Calculated properties

Within r2SCAN ΔSCF on r2SCAN+rVV10 geometries, a surface Ti atom (bonded to 5 O, and to O of the adsorbate; 0.7 Å below the adsorbate-free surface's top heavy atom) beside intact adsorbed EtOH on bare anatase TiO2(101) (coverage 0.86 per nm²) (remark: less sure for a transition metal in a compound) is found to have a binding energy offset of the titanium 2p3/2 photoemission peak from the substrate's own peak of 0.05 eV, a Ti 2p3/2 core-level shift excluding final-state screening, relative to the same line of the substrate of -0.14 eV and a final-state component of the Ti 2p3/2 CLS (referenced to the substrate line) of 0.19 eV.